DFT results

NbBSe (space group R-3m) / r2SCAN+D3(BJ) (remark: without LO-TO splitting) / maximum zone-center phonon frequency (no LO-TO splitting) 667 1/cm
Hf2ReS3Te3 (space group P3m1) / rVV10 (remark: without LO-TO splitting) / maximum zone-center phonon frequency (no LO-TO splitting) 298 1/cm
PbCd4Se5 (space group Imm2), +1.8% shear strain between [100] and [010] / DFT-PBEsol / E(ε) − E(0) 0.194 meV atom⁻¹ / σ_shear 0.115 GPa
CuAgGa2Br8 (space group C2) / r2SCAN+D4 / ε_s 5.3